DFT results

With r²SCAN, we obtain for rhombohedral CaSnN₂ (R-3m) a mean phonon frequency (Ca) of 235 cm-1, a mean phonon frequency (Sn) of 176 cm-1 and a mean phonon frequency (N) of 457 cm-1.
With HSE06+SOC, we obtain for CB electrons in orthorhombic Ga₂TaSbO₈ (Cmmm) a highest power factor over relaxation time (300 K) of 8.4 ×10¹⁰ W/(m K² s), a highest power factor over relaxation time (600 K) of 26 ×10¹⁰ W/(m K² s) and a highest power factor over relaxation time (900 K) of 43 ×10¹⁰ W/(m K² s).
Calculations on electrons in Ba2GaGeN (P21/m) with r2SCAN+SOC (remark: The undoped crystal's own electrons and holes change the coefficient by 10 μV/K or more up to 10¹⁹ per cm³ at 300 K, up to 10²⁰ at 600 K and up to 10²⁰ at 900 K, and the second set's often at heavier doping and lower temperature too. Those values, of which some even have their sign reversed, hang on the gap, and on giving electrons and holes the same relaxation time. r2SCAN usually makes a gap too narrow. HSE06 gives these bands a gap of 0.37 eV) yield a Seebeck coefficient at 900 K (doping 1e+18 per cm³) of 54 μV/K, a Seebeck coefficient at 900 K (doping 1e+19 per cm³) of 40 μV/K, a Seebeck coefficient at 900 K (doping 1e+20 per cm³) of -87 μV/K and a Seebeck coefficient at 900 K (doping 1e+21 per cm³) of -85 μV/K.
With r2SCAN+rVV10 and r2SCAN, we obtain for Ga2GeTe4 (I-4) a mean electronic permittivity of 11.50.
With r²SCAN, we obtain for LiErGe (P-62m) a rms displacement along one axis at 0 K (Li) of 0.083 Å, a rms displacement along one axis at 0 K (Er) of 0.034 Å and a rms displacement along one axis at 0 K (Ge) of 0.041 Å.
With r2SCAN+SOC, we obtain for CB electrons in orthorhombic Ca₃SiO (Imma) (remark: The undoped crystal's own electrons and holes change the coefficient by 10 μV/K or more up to 10¹⁸ per cm³ at 600 K and up to 10¹⁹ at 900 K, and the second set's often at heavier doping and lower temperature too. Those values, of which some even have their sign reversed, hang on the gap, and on giving electrons and holes the same relaxation time. r2SCAN usually makes a gap too narrow. HSE06 gives these bands a gap of 0.58 eV) a highest power factor over relaxation time (300 K) of 4.7 ×10¹⁰ W/(m K² s), a highest power factor over relaxation time (600 K) of 12 ×10¹⁰ W/(m K² s) and a highest power factor over relaxation time (900 K) of 21 ×10¹⁰ W/(m K² s).
With r2SCAN+rVV10 and r2SCAN, we obtain for monoclinic KPrGeSe₄ (P2₁) a strongest infrared line of 303 cm-1, a strongest infrared line's intensity of 166 km/mol, a total infrared intensity of 1120 km/mol and a highest polar longitudinal frequency of 317 cm-1.
With r²SCAN, we obtain for orthorhombic LaNiSn₂ (Cmcm) a rms displacement at 298 K (Sn, a) of 0.106 Å, a rms displacement at 298 K (Sn, b) of 0.087 Å and a rms displacement at 298 K (Sn, c) of 0.080 Å.
Calculations on cubic LuPd₂Sn (Fm-3m) with r²SCAN yield a mean on site force constant (Lu) of 126 N/m, a mean on site force constant (Pd) of 48 N/m and a mean on site force constant (Sn) of 105 N/m.
With r²SCAN, we obtain for orthorhombic IrGe (Pnma) a mean phonon frequency (Ir) of 116 cm-1 and a mean phonon frequency (Ge) of 194 cm-1.
With r2SCAN+SOC, we obtain for CB electrons in tetragonal Cu₂BeSiS₄ (I-42m) a Seebeck coefficient at 600 K (doping 1e+18 per cm³) of -661 μV/K, a Seebeck coefficient at 600 K (doping 1e+19 per cm³) of -464 μV/K, a Seebeck coefficient at 600 K (doping 1e+20 per cm³) of -280 μV/K and a Seebeck coefficient at 600 K (doping 1e+21 per cm³) of -150 μV/K.
Calculations on orthorhombic MgTeO₃ (Pnma) with r²SCAN yield a strongest infrared line of 614 cm-1, a strongest infrared line's intensity of 644 km/mol, a total infrared intensity of 3838 km/mol and a highest polar longitudinal frequency of 749 cm-1.
With HSE06+SOC, we obtain for free holes in rhombohedral Na₈CeSi₆O₁₈ (R-3m) (remark: The holes are so heavy that they may hop rather than move in bands, which the calculation assumes) a Seebeck coefficient at 900 K (doping 1e+18 per cm³) of 854 μV/K, a Seebeck coefficient at 900 K (doping 1e+19 per cm³) of 655 μV/K, a Seebeck coefficient at 900 K (doping 1e+20 per cm³) of 457 μV/K and a Seebeck coefficient at 900 K (doping 1e+21 per cm³) of 259 μV/K.
With r2SCAN+U, we obtain for olivine CoPO₄ a rms displacement along one axis at 0 K (Co) of 0.040 Å, a rms displacement along one axis at 0 K (P) of 0.040 Å and a rms displacement along one axis at 0 K (O) of 0.056 Å.
Calculations on monoclinic ZnTiAs₂O₆ (Cm) with r²SCAN yield an electronic permittivity of 4.24, an ionic permittivity of 6.70, a refractive index of 2.06, a birefringence of 0.219, a reflectance below the gap of 0.120 and an electronic polarisability of 16.9 Å³ per formula unit.
With r²SCAN, we obtain for tetragonal PrB₂C₂ (P4/mbm) a plasma energy of 5.1 eV, a root mean square Fermi speed of 0.78 ×10⁶ m/s, a coupling weighted logarithmic mean phonon energy of 37 meV, a coupling weighted root mean square phonon energy of 56 meV, a lambda times mean square phonon energy of 1300 meV² and a phonon energy below which half of lambda lies of 36 meV.